PBEsol gives the (100) surface plane of Mg3Ag3Zn2 in Immm (8.3 Å thick film) a work function of 3.7 eV.
r2SCAN+rVV10 gives the (110) surface of Nb2MoNi in P4/mmm (4.5 Å film) a work function of 4.4 eV.
PBEsol predicts that the (100) surface plane of RuGeSi in P4/nmm (10.2 Å thick film) has a work function of 4.9 eV.
r2SCAN+SOC predicts that the (100) surface plane of Pt2Cu in Cmcm (5.6 Å thick film) has a work function of 5.3 eV.
BEEF-vdW gives the (001) surface of La3Pt4Ge2 in C2/m (16.5 Å film) a work function of 3.8 eV.
HSE06 predicts that the (110) surface plane of Sc4PdGa3 in P4/mmm (11.7 Å thick film) (remark: doubtful: the k-mesh, or the interpolation on it, may be too coarse) has a work function of 3.9 eV.
r²SCAN gives the (100) surface plane of Co2NiAl in I-4m2 (9.1 Å thick film) a work function of 4.7 eV.
LDA gives the (100) surface of NiTi in P21/m (11.3 Å film) a work function of 3.5 eV.